Calculated properties

Ag3RhSc4 in P4/mmm, No. 123 by r2SCAN -> unscreened Drude ħω_p 5.38 eV, lowest volume plasmon energy Ep 11.42 eV, −ε1/ε2 at 633 nm 0.36, solar absorptivity of the opaque material 41 %, luminous transmittance of a 10 nm thick film 52 %, width of the energy range where the principal components of Re ε differ in sign 0.00 eV